Relaxed structures from a DFT study of these cases:
- a Ga vacancy with added 2 H near the interface of Al2SiO5 on GaN(0001)
- a Ga vacancy near the interface of Al2SiO5 on GaN(0001)

They can include metastable forms and reference structures, such as a clean host or a free molecule. Learned potentials proposed many of the starting structures, and made any amorphous part.

A periodic cell (Al30Ga74H6N75O76Si15, charge +4, net moment 1 μB), relaxed in r2SCAN:
276
Lattice="11.4785 0 0 -0.4415 11.47 0 0.5053 -0.5656 23.5528" pbc="T T T"
N 3.598 0.942 0.033
N 4.98 6.296 -0.002
N 0.489 1.683 0.101
N 2.709 3.982 0.101
N 8.094 5.56 0.082
N 10.295 7.857 0.083
N 7.246 8.624 0.055
N 0.99 10.145 0.068
N 9.388 10.89 0.098
Ga 8.461 0.723 0.538
Ga 5.396 1.505 0.493
Ga 7.59 3.756 0.588
Ga 4.529 4.515 0.562
Ga 1.43 5.319 0.641
Ga 9.883 6.024 0.629
Ga 6.716 6.841 0.622
Ga 3.632 7.542 0.551
Ga 5.857 9.848 0.572
Ga 2.815 10.579 0.602
Ga 2.265 2.211 0.707
Ga 10.725 3.02 0.709
Ga 0.593 8.342 0.685
Ga 8.949 9.097 0.73
Ga -0.326 11.398 0.745
N 8.48 0.719 2.516
N 5.406 1.469 2.479
N 4.52 4.502 2.531
N 5.863 9.92 2.535
N 2.303 2.213 2.633
N 10.707 3.014 2.645
N 7.609 3.773 2.55
N 1.433 5.33 2.613
N 9.829 6.068 2.596
N 6.741 6.843 2.583
N 3.623 7.591 2.56
N 0.575 8.356 2.641
N 2.765 10.653 2.57
N 0.102 -0.057 2.668
N 8.961 9.133 2.655
Ga 4.96 6.288 3.106
Ga 6.722 0.226 3.182
Ga 3.66 0.959 3.208
Ga 8.922 2.501 3.2
Ga 5.839 3.246 3.166
Ga 2.763 4.016 3.183
Ga 11.144 4.804 3.233
Ga 8.048 5.559 3.194
Ga 10.274 7.844 3.242
Ga 7.166 8.633 3.189
Ga 4.099 9.385 3.154
Ga 1.016 10.157 3.241
Ga 9.357 10.931 3.242
Ga 0.544 1.735 3.279
Ga 1.902 7.088 3.254
N 5.835 3.254 5.12
N 2.734 4.011 5.14
N 4.957 6.276 5.053
N 4.109 9.415 5.138
N 6.735 0.242 5.155
N 3.644 0.97 5.186
N 0.538 1.755 5.237
N 8.935 2.521 5.174
N 11.124 4.82 5.194
N 8.028 5.58 5.185
N 10.266 7.867 5.214
N 7.16 8.649 5.157
N 1.002 10.18 5.208
N 9.367 10.94 5.201
N 1.915 7.104 5.309
Ga 6.657 6.861 5.678
Ga 3.779 7.612 5.668
Ga 11.574 -0.027 5.829
Ga 8.488 0.749 5.812
Ga 5.402 1.501 5.806
Ga 2.322 2.247 5.832
Ga 10.691 3.04 5.823
Ga 7.575 3.772 5.761
Ga 4.504 4.525 5.786
Ga 1.423 5.247 5.763
Ga 9.792 6.078 5.805
Ga 0.541 8.415 5.785
Ga 8.92 9.152 5.79
Ga 5.861 9.941 5.79
Ga 2.781 10.66 5.815
N 7.552 3.79 7.737
N 4.451 4.461 7.66
N 6.415 6.979 7.668
N 3.997 7.585 7.689
N 11.57 -0.034 7.809
N 8.513 0.777 7.789
N 5.394 1.486 7.784
N 2.288 2.233 7.824
N 10.708 3.101 7.808
N 1.417 5.312 7.773
N 9.698 6.093 7.781
Ga 2.055 7.074 7.832
N 0.641 8.377 7.802
N 8.937 9.146 7.765
N 5.879 9.976 7.769
N 2.786 10.624 7.809
Ga 7.827 5.616 8.227
Ga 5.745 3.331 8.337
N 5.125 6.85 8.332
Ga 10.266 7.851 8.332
Ga 6.745 0.279 8.395
Ga 3.639 0.97 8.401
Ga 0.513 1.774 8.413
Ga 8.94 2.578 8.371
Ga 2.798 4.059 8.383
Ga 7.157 8.689 8.385
Ga 4.168 9.407 8.448
Ga 1.003 10.21 8.42
Ga 9.359 10.94 8.42
Ga 11.11 4.897 8.452
H 2.662 7.196 9.915
N 7.774 5.601 10.198
N 10.332 7.956 10.24
N 5.765 3.347 10.329
H 8.738 5.896 10.313
N 7.161 8.641 10.348
N 6.739 0.301 10.384
N 3.622 0.966 10.428
N 0.492 1.822 10.393
N 8.982 2.613 10.364
N 2.802 4.093 10.379
N 4.156 9.375 10.394
N 9.322 10.957 10.414
N 11.251 4.975 10.469
N 0.976 10.307 10.455
Ga 7.548 3.787 10.805
N 2.11 7.206 10.776
Ga 5.375 1.546 10.923
Ga 2.288 2.296 10.901
Ga 0.636 8.512 10.858
Ga 8.494 0.827 10.979
Ga 10.723 3.164 11.028
Ga 6.676 6.933 11.044
Ga 8.943 9.136 11.004
Ga 5.895 9.979 10.973
Ga 2.812 10.629 11.011
Ga 11.476 0.066 11.073
Ga 4.509 4.575 11.14
Ga 1.587 5.341 11.095
O 4.895 6.437 11.163
Ga 10.45 6.49 11.395
Ga 3.716 7.953 11.728
O 0.12 7.784 12.525
H 9.046 8.77 12.492
O 2.892 9.559 12.646
O 7.475 3.77 12.681
O 5.379 1.711 12.83
O 2.189 2.207 12.763
O 5.765 9.78 12.814
O 11.032 0.479 12.941
O 8.28 1.096 12.864
O 11.099 3.219 12.947
O 4.139 4.199 12.945
O 9.779 5.602 12.854
O 7.028 6.556 12.905
O 1.368 5.459 13.026
Al 7.006 2.209 13.419
Al 8.097 5.227 13.444
Al 0.612 1.829 13.55
Al 3.741 1.842 13.617
Al 11.262 4.837 13.609
O 3.936 7.212 13.553
O 3.176 0.273 14.024
Al 9.49 0.343 13.974
O 0.804 9.821 14.038
Al 5.724 6.948 14.105
Si 0.108 8.37 14.054
Si 2.439 10.184 14.118
O 8.147 10.225 14.061
Al 2.396 6.444 14.167
Si 6.494 9.936 14.22
Si 4.322 4.442 14.523
O 10.126 8.115 14.651
O 6.735 8.346 14.796
O 5.595 5.362 14.853
O 1.075 7.361 14.96
O 7.097 2.418 15.083
O 4.024 2.896 15.078
O 8.48 4.873 15.067
Al 8.601 8.796 15.067
O 0.825 1.791 15.223
O 3.064 5.245 15.279
O 11.132 5.18 15.346
O 5.901 10.911 15.316
O 3.095 9.661 15.485
O 9.684 0.824 15.587
Si 9.664 4.79 16.095
Al 1.076 0.731 16.519
Al 11.52 6.707 16.539
Si 6.689 2.482 16.596
O 8.785 9.449 16.584
O 0.659 10.482 16.632
O 10.05 3.331 16.733
O 5.325 1.592 16.876
Al 3.607 2.367 16.869
Al 6.199 -0.098 16.99
O 2.795 0.789 17.029
Al 2.844 10.462 17.048
O 1.928 3.411 17.087
Al 2.869 5.006 17.138
O 9.705 6.127 17.05
Al 9.495 1.425 17.189
O 6.817 3.884 17.306
O 1.512 6.16 17.383
O 7.615 1.333 17.46
Al 0.266 3.196 17.55
O 11.238 8.124 17.481
O 4.172 3.866 17.728
O 3.917 6.557 17.69
O 6.76 6.799 17.802
O 11.404 1.383 17.851
Si 0.474 9.465 17.884
O 4.373 10.708 17.947
O 6.713 10.105 17.996
O 2.114 9.092 18.07
Si 8.322 9.724 18.069
Al 8.463 6.686 18.374
Al 2.434 7.359 18.424
O 9.429 -0.225 18.45
Si 5.335 6.869 18.546
Al 5.69 4.089 18.642
O 11.304 4.123 18.94
O 8.598 8.385 18.919
O 9.207 2.467 19.054
O 11.42 10.284 19.135
O 4.891 8.264 19.245
Al 5.381 9.965 19.226
Al 10.905 0.209 19.308
O 8.803 5.201 19.302
Al 7.607 1.707 19.46
Si 9.803 3.986 19.533
O 5.398 5.571 19.572
O 6.27 2.804 19.661
O 2.073 6.96 20.016
O 7.015 0.157 20.068
O 10.744 0.928 20.954
O 10.217 3.682 21.141
O 5.32 9.987 21.065
O 1.772 -0.369 21.333
O 7.843 2.111 21.291
O 1.47 2.576 21.322
O 2.33 4.745 21.316
O 9.378 7.261 21.332
O 6.344 7.508 21.347
O 8.011 9.838 21.307
O 4.667 2.703 21.416
O 2.901 8.996 21.394
Si 6.313 2.98 21.52
O 6.745 4.525 21.51
Al 5.671 5.883 21.541
O 0.293 6.026 21.475
Si 2.408 6.378 21.484
O 4.048 6.675 21.513
O 0.205 8.663 21.461
Si 6.725 10.776 21.49
Al 0.497 4.231 21.605
Al 4.588 8.425 21.594
Al 9.545 2.111 21.706
Al 7.93 8.129 21.709
Al 0.9 1.01 21.806
Al 3.091 3.24 21.802
Si 1.505 9.587 21.84
Si 10.871 7.314 21.872
H 4.043 0.375 22.565
H 8.546 5.007 22.613
H 9.906 10.252 22.631
N 7.184 -0.337 23.251
N 6.365 2.691 23.4
N 2.315 6.538 23.387
N 9.496 1.94 23.538
N 11.693 4.177 23.53
N 4.63 8.751 23.527

A periodic cell (Al30Ga74H6N75O76Si15, charge +4, net moment 1 μB), relaxed in r2SCAN:
276
Lattice="11.4785 0 0 -0.4415 11.47 0 0.5053 -0.5656 23.5528" pbc="T T T"
N 3.613 0.922 0.036
N 4.998 6.276 0.009
N 0.497 1.663 0.096
N 2.725 3.957 0.098
N 8.107 5.539 0.084
N 10.305 7.835 0.069
N 7.265 8.602 0.057
N 1.006 10.125 0.064
N 9.405 10.866 0.096
Ga 8.482 0.702 0.53
Ga 5.409 1.489 0.491
Ga 3.653 7.522 0.542
Ga 7.598 3.735 0.583
Ga 4.54 4.497 0.566
Ga 1.436 5.286 0.62
Ga 9.903 6.003 0.616
Ga 6.733 6.821 0.622
Ga 5.878 9.826 0.565
Ga 2.828 10.555 0.588
Ga 2.275 2.187 0.698
Ga 10.733 2.999 0.698
Ga 0.599 8.325 0.663
Ga 8.968 9.072 0.729
Ga -0.308 11.374 0.736
N 8.501 0.679 2.512
N 5.424 1.436 2.486
N 7.626 3.733 2.548
N 5.886 9.882 2.537
N 2.318 2.184 2.633
N 10.721 2.974 2.64
N 4.539 4.474 2.558
N 1.446 5.282 2.588
N 9.858 6.032 2.588
N 6.766 6.803 2.596
N 3.646 7.554 2.58
N 0.581 8.327 2.611
N 2.772 10.622 2.565
N 8.979 9.093 2.658
N -0.321 11.37 2.663
Ga 4.995 6.259 3.119
Ga 4.115 9.367 3.126
Ga 6.745 0.187 3.172
Ga 3.673 0.924 3.196
Ga 8.938 2.457 3.19
Ga 5.864 3.208 3.163
Ga 2.77 3.987 3.18
Ga 11.167 4.762 3.231
Ga 8.085 5.515 3.185
Ga 1.887 7.046 3.204
Ga 10.297 7.807 3.244
Ga 7.19 8.593 3.196
Ga 1.026 10.107 3.243
Ga 9.378 10.889 3.24
Ga 0.558 1.688 3.262
N 5.865 3.207 5.14
N 4.999 6.258 5.134
N 4.114 9.388 5.123
N 6.753 0.182 5.151
N 3.658 0.93 5.179
N 0.56 1.681 5.221
N 8.949 2.454 5.164
N 2.756 3.983 5.163
N 11.172 4.755 5.195
N 8.086 5.511 5.162
N 1.894 7.051 5.202
N 10.3 7.818 5.217
N 7.189 8.593 5.171
N 1.013 10.102 5.218
N 9.389 10.883 5.202
Ga 3.694 7.58 5.49
Ga 4.531 4.473 5.719
Ga 6.76 6.796 5.718
Ga 11.596 -0.101 5.84
Ga 8.509 0.683 5.809
Ga 5.422 1.435 5.788
Ga 2.326 2.2 5.804
Ga 10.713 2.965 5.789
Ga 7.624 3.725 5.768
Ga 1.456 5.259 5.796
Ga 9.848 6.027 5.795
Ga 0.583 8.329 5.843
Ga 8.957 9.096 5.802
Ga 5.875 9.877 5.771
Ga 2.773 10.623 5.808
N 3.853 7.801 7.589
N 4.489 4.336 7.685
N 6.844 6.834 7.695
N 11.585 -0.118 7.822
N 8.517 0.679 7.789
N 5.405 1.416 7.769
N 2.296 2.193 7.795
N 10.709 2.953 7.76
N 7.618 3.722 7.753
N 1.424 5.24 7.781
N 9.856 6.029 7.767
N 0.597 8.327 7.841
N 8.957 9.099 7.782
N 5.886 9.894 7.758
N 2.741 10.629 7.807
H 4.68 5.26 8.057
H 5.942 6.563 8.067
Ga 8.095 5.501 8.331
N 3.753 6.902 8.347
Ga 6.763 0.202 8.408
Ga 3.631 0.95 8.415
Ga 0.526 1.672 8.413
Ga 8.961 2.458 8.385
Ga 5.862 3.186 8.368
Ga 2.732 3.963 8.415
Ga 11.128 4.708 8.392
Ga 10.253 7.823 8.407
Ga 7.196 8.617 8.392
Ga 4.164 9.588 8.504
Ga 0.987 10.129 8.514
Ga 9.377 10.868 8.456
Ga 1.591 6.919 8.61
N 5.801 3.25 10.322
N 8.053 5.531 10.279
N 7.132 8.566 10.33
N 6.703 0.188 10.389
N 3.614 0.899 10.399
N 0.496 1.695 10.384
N 8.961 2.486 10.363
N 2.756 4.008 10.377
N 11.184 4.764 10.362
N 10.305 7.802 10.365
N 4.09 9.296 10.398
N 9.307 10.857 10.448
N 1.928 7.046 10.483
N 0.937 10.153 10.528
Ga 7.592 3.748 10.822
O 4.98 6.25 10.773
Ga 2.272 2.198 10.915
Ga 9.828 6.027 10.906
Ga 6.792 6.8 10.95
Ga 8.459 0.722 11.004
Ga 5.363 1.451 10.957
Ga 10.708 3.007 11.027
Ga 5.853 9.864 11.012
Ga 11.469 -0.04 11.117
Ga 4.494 4.438 11.102
Ga 1.452 5.25 11.068
Ga 0.559 8.331 11.057
Ga 8.913 9.033 11.055
Ga 2.757 10.585 11.114
Ga 3.67 7.59 11.223
H 8.915 8.687 12.541
O 7.441 3.786 12.685
O 5.353 1.738 12.836
O 2.182 2.112 12.769
O 9.708 5.622 12.751
O 6.957 6.567 12.805
O 0.937 8.024 12.84
O 5.817 9.729 12.825
O 3.101 10.175 12.835
O 10.998 0.504 12.943
O 8.237 1.112 12.857
O 11.09 3.227 12.927
O 4.103 4.179 12.91
O 1.281 5.464 12.95
O 3.853 7.249 13.16
Al 6.978 2.232 13.428
Al 8.048 5.272 13.417
Al 11.171 4.906 13.519
Al 0.588 1.843 13.586
Al 3.759 2.055 13.679
Al 2.208 6.716 13.934
Al 5.664 7.12 13.931
Al 9.465 0.402 13.979
O 8.164 10.289 14.042
Si 0.354 8.691 14.223
Si 6.528 9.965 14.225
O 0.944 10.188 14.242
Si 2.587 10.572 14.308
Si 4.217 4.664 14.465
O 10.276 8.435 14.465
O 3.276 0.661 14.561
O 6.784 8.371 14.748
O 5.494 5.583 14.751
Al 8.691 8.858 14.983
O 7.103 2.482 15.081
O 4.014 3.152 15.113
O 8.44 5.004 15.055
O 2.957 5.504 15.137
O 1.124 7.558 15.173
O 0.736 1.817 15.267
O 11.1 5.3 15.259
O 5.923 10.953 15.299
O 9.609 0.896 15.586
O 3.182 9.848 15.622
Si 9.663 4.902 16.044
Al 1.077 0.781 16.569
Si 6.633 2.531 16.576
Al 11.556 6.803 16.574
O 8.803 9.404 16.55
O 10.032 3.441 16.693
O 5.266 1.642 16.807
Al 3.557 2.453 16.845
O 0.692 10.539 16.765
Al 6.156 -0.056 16.968
O 1.89 3.522 16.963
Al 2.843 5.107 17.049
O 9.721 6.225 17.02
O 2.734 0.91 17.233
Al 9.454 1.492 17.186
Al 2.822 10.577 17.197
O 6.745 3.932 17.291
O 1.498 6.205 17.449
O 7.552 1.379 17.461
Al 0.248 3.262 17.475
O 11.239 8.178 17.584
O 4.101 3.942 17.745
O 3.92 6.634 17.688
O 11.357 1.449 17.841
O 6.763 6.84 17.807
O 6.704 10.129 17.942
Si 0.48 9.511 18.002
Si 8.312 9.746 18.015
O 4.384 10.814 18.039
O 2.121 9.15 18.194
O 9.413 -0.195 18.391
Al 8.47 6.739 18.353
Si 5.341 6.916 18.545
Al 2.441 7.397 18.462
Al 5.633 4.118 18.637
O 11.309 4.122 18.924
O 8.582 8.437 18.917
O 9.178 2.493 19.014
Al 5.428 10.02 19.244
O 11.38 10.34 19.225
Al 10.862 0.271 19.281
O 8.819 5.236 19.262
O 4.924 8.307 19.285
Al 7.577 1.722 19.428
Si 9.802 4.008 19.5
O 6.246 2.827 19.65
O 5.397 5.608 19.574
O 7.048 0.144 20.058
O 2.097 6.973 20.055
O 10.728 0.949 20.947
O 10.201 3.689 21.116
O 5.35 10.006 21.094
O 7.831 2.109 21.272
O 1.469 2.565 21.318
O 2.349 4.73 21.318
O 9.393 7.264 21.314
O 8.043 9.846 21.334
O 1.791 -0.372 21.354
O 4.672 2.668 21.425
O 6.364 7.509 21.357
O 2.937 9.018 21.403
Si 6.309 2.973 21.508
O 6.746 4.517 21.512
Al 5.69 5.886 21.523
O 0.289 6.001 21.463
Si 2.439 6.359 21.497
O 4.072 6.674 21.537
O 0.236 8.642 21.457
Si 6.756 10.782 21.5
Al 0.498 4.215 21.575
Al 4.616 8.428 21.568
Al 9.534 2.123 21.694
Al 7.952 8.131 21.703
Al 0.891 0.997 21.793
Al 3.096 3.216 21.794
Si 1.527 9.58 21.836
Si 10.886 7.298 21.854
H 4.059 0.356 22.568
H 8.557 4.989 22.615
H 9.92 10.226 22.629
N 7.205 -0.345 23.265
N 6.372 2.677 23.404
N 2.33 6.514 23.39
N 9.501 1.925 23.528
N 11.7 4.151 23.511
N 4.65 8.732 23.531

A periodic cell (Al30Ga74H6N75O76Si15, charge +3, net moment 2 μB), relaxed in r2SCAN:
276
Lattice="11.4785 0 0 -0.4415 11.47 0 0.5053 -0.5656 23.5528" pbc="T T T"
N 3.6 0.923 0.044
N 4.983 6.281 0.003
N 0.486 1.667 0.099
N 2.711 3.963 0.101
N 8.091 5.545 0.094
N 10.295 7.836 0.069
N 7.248 8.606 0.07
N 0.997 10.126 0.066
N 9.395 10.873 0.092
Ga 8.47 0.706 0.535
Ga 5.395 1.494 0.499
Ga 3.636 7.529 0.547
Ga 7.586 3.737 0.589
Ga 4.527 4.504 0.574
Ga 1.425 5.295 0.634
Ga 9.889 6.006 0.624
Ga 6.711 6.824 0.64
Ga 5.853 9.832 0.574
Ga 2.818 10.555 0.61
Ga 2.263 2.192 0.707
Ga 10.722 3.004 0.706
Ga 0.59 8.325 0.673
Ga 8.961 9.078 0.725
Ga -0.317 11.377 0.741
N 8.484 0.684 2.513
N 5.407 1.447 2.488
N 3.616 7.564 2.549
N 5.849 9.894 2.536
N 2.306 2.189 2.637
N 10.707 2.982 2.644
N 7.611 3.736 2.552
N 4.522 4.484 2.557
N 1.431 5.293 2.595
N 9.839 6.035 2.593
N 6.736 6.813 2.616
N 0.567 8.328 2.614
N 8.974 9.103 2.646
N 2.762 10.618 2.579
N -0.332 11.378 2.664
Ga 4.938 6.28 3.138
Ga 6.723 0.195 3.18
Ga 3.657 0.923 3.208
Ga 8.927 2.461 3.2
Ga 5.843 3.22 3.174
Ga 2.754 3.994 3.194
Ga 11.156 4.771 3.247
Ga 8.066 5.518 3.186
Ga 1.886 7.059 3.243
Ga 7.176 8.627 3.169
Ga 4.087 9.343 3.179
Ga 9.367 10.897 3.244
Ga 0.546 1.696 3.273
Ga 10.284 7.813 3.251
Ga 1.012 10.108 3.255
N 5.847 3.22 5.146
N 4.935 6.279 5.121
N 7.179 8.651 5.125
N 6.733 0.196 5.152
N 3.643 0.927 5.184
N 0.549 1.693 5.226
N 8.939 2.459 5.17
N 2.742 3.989 5.167
N 11.148 4.767 5.207
N 8.049 5.521 5.177
N 1.875 7.061 5.203
N 10.273 7.82 5.218
N 4.085 9.354 5.16
N 0.994 10.109 5.219
N 9.379 10.895 5.2
Ga 6.707 6.848 5.556
Ga 4.515 4.496 5.734
Ga 11.587 -0.091 5.844
Ga 8.492 0.683 5.817
Ga 5.402 1.446 5.798
Ga 2.32 2.207 5.817
Ga 10.703 2.976 5.808
Ga 7.607 3.723 5.781
Ga 1.443 5.275 5.814
Ga 9.815 6.036 5.811
Ga 3.652 7.569 5.77
Ga 8.944 9.106 5.801
Ga 5.836 9.89 5.782
Ga 2.76 10.615 5.83
Ga 0.563 8.331 5.857
N 6.601 7.187 7.492
N 4.474 4.379 7.697
N 3.599 7.631 7.737
N 11.584 -0.096 7.822
N 8.506 0.648 7.796
N 5.384 1.442 7.771
N 2.308 2.197 7.802
N 10.72 2.976 7.778
N 7.633 3.631 7.759
N 1.451 5.285 7.787
N 9.818 6.021 7.782
N 0.571 8.327 7.839
N 8.974 9.109 7.779
N 5.813 9.948 7.759
N 2.74 10.608 7.816
H 4.808 5.272 8.06
H 4.321 7.014 8.097
N 6.471 6.225 8.308
Ga 6.719 0.221 8.412
Ga 3.63 0.916 8.417
Ga 0.541 1.686 8.416
Ga 8.989 2.405 8.397
Ga 5.84 3.203 8.375
Ga 2.73 3.983 8.411
Ga 11.183 4.752 8.399
Ga 10.272 7.811 8.419
Ga 7.195 8.801 8.395
Ga 4.087 9.368 8.439
Ga 8.187 5.312 8.457
Ga 1.902 7.05 8.451
Ga 0.981 10.122 8.491
Ga 9.394 10.871 8.462
N 5.814 3.249 10.335
N 7.143 8.553 10.304
N 6.71 0.186 10.395
N 3.623 0.898 10.402
N 0.507 1.685 10.39
N 8.983 2.457 10.376
N 2.763 3.998 10.376
N 11.208 4.761 10.37
N 8.13 5.471 10.375
N 1.988 7.049 10.422
N 10.32 7.795 10.376
N 4.1 9.286 10.394
N 0.95 10.148 10.515
N 9.319 10.837 10.459
O 4.951 6.244 10.787
Ga 2.282 2.196 10.912
Ga 7.608 3.699 10.866
Ga 9.878 6.028 10.949
Ga 6.78 6.754 10.855
Ga 8.468 0.698 11.011
Ga 5.367 1.444 10.962
Ga 10.73 3.005 11.026
Ga 1.48 5.286 11.017
Ga 0.607 8.305 10.997
Ga 5.845 9.852 10.989
Ga 11.486 -0.056 11.113
Ga 4.493 4.434 11.099
Ga 8.919 9.007 11.057
Ga 2.775 10.574 11.088
Ga 3.672 7.601 11.233
H 8.873 8.649 12.542
O 7.461 3.763 12.72
O 5.364 1.726 12.848
O 2.191 2.106 12.772
O 9.745 5.632 12.789
O 6.957 6.55 12.754
O 0.966 8.027 12.809
O 5.837 9.731 12.81
O 3.12 10.212 12.829
O 11.012 0.496 12.948
O 8.246 1.098 12.866
O 11.105 3.223 12.933
O 4.114 4.156 12.915
O 1.308 5.468 12.93
O 3.871 7.254 13.174
Al 6.988 2.211 13.446
Al 8.063 5.28 13.397
Al 11.211 4.902 13.517
Al 0.599 1.838 13.584
Al 3.768 2.061 13.676
Al 2.229 6.713 13.917
Al 5.683 7.107 13.891
Al 9.481 0.394 13.979
O 8.182 10.282 14.037
Si 0.377 8.684 14.19
Si 6.546 9.953 14.209
O 0.961 10.184 14.234
Si 2.6 10.584 14.301
O 10.3 8.434 14.45
Si 4.233 4.66 14.462
O 3.275 0.675 14.577
O 5.509 5.582 14.738
O 6.806 8.355 14.722
O 8.439 5.022 15.048
Al 8.708 8.843 14.959
O 7.119 2.464 15.097
O 4.03 3.151 15.121
O 2.97 5.498 15.135
O 1.138 7.552 15.151
O 0.731 1.82 15.27
O 11.116 5.292 15.264
O 5.941 10.934 15.293
O 9.615 0.881 15.589
O 3.194 9.859 15.617
Si 9.664 4.902 16.031
O 8.801 9.384 16.534
Al 1.082 0.78 16.567
Si 6.634 2.522 16.585
Al 0.087 6.801 16.551
O 10.024 3.436 16.68
O 5.268 1.631 16.808
Al 3.56 2.448 16.839
O 0.701 10.538 16.759
Al 6.162 -0.07 16.958
O 1.892 3.52 16.953
Al 2.846 5.102 17.037
O 9.726 6.223 17.012
O 2.734 0.909 17.242
Al 9.453 1.484 17.184
Al 2.826 10.577 17.191
O 6.741 3.924 17.298
O 1.502 6.203 17.438
O 7.552 1.369 17.47
Al 0.244 3.259 17.451
O 11.248 8.175 17.565
O 4.098 3.935 17.748
O 3.922 6.628 17.686
O 11.357 1.445 17.838
O 6.767 6.834 17.807
O 6.711 10.121 17.937
Si 0.486 9.506 17.99
Si 8.32 9.734 17.999
O 4.39 10.807 18.035
O 2.126 9.145 18.186
Al 8.476 6.733 18.343
O 9.421 -0.208 18.379
Si 5.343 6.911 18.542
Al 2.441 7.391 18.458
Al 5.627 4.114 18.641
O 11.307 4.115 18.905
O 8.593 8.431 18.905
O 9.176 2.488 19.011
Al 5.435 10.014 19.238
O 11.385 10.334 19.215
Al 10.864 0.264 19.276
O 8.823 5.232 19.257
O 4.927 8.304 19.276
Al 7.573 1.722 19.431
Si 9.805 4.003 19.491
O 5.396 5.606 19.573
O 6.239 2.821 19.653
O 2.084 6.97 20.049
O 7.052 0.141 20.058
O 10.722 0.945 20.943
O 10.202 3.684 21.107
O 5.341 10.007 21.087
O 7.826 2.113 21.273
O 1.46 2.567 21.322
O 2.337 4.733 21.317
O 9.378 7.268 21.322
O 8.031 9.841 21.339
O 1.778 -0.372 21.356
O 4.662 2.681 21.425
O 6.354 7.512 21.359
O 2.923 9.018 21.393
Si 6.302 2.977 21.513
O 6.741 4.521 21.51
Al 5.682 5.888 21.531
O 0.267 5.999 21.455
Si 2.432 6.363 21.495
O 4.063 6.676 21.526
O 0.225 8.642 21.459
Si 6.747 10.781 21.503
Al 0.489 4.219 21.585
Al 4.603 8.433 21.572
Al 9.529 2.124 21.694
Al 7.937 8.13 21.719
Al 0.882 0.999 21.797
Al 3.085 3.222 21.801
Si 1.516 9.58 21.84
Si 10.874 7.298 21.857
H 4.042 0.349 22.576
H 8.535 4.997 22.625
H 9.911 10.237 22.625
N 7.192 -0.34 23.265
N 6.361 2.682 23.404
N 2.316 6.518 23.381
N 9.492 1.93 23.528
N 11.688 4.157 23.515
N 4.634 8.738 23.521
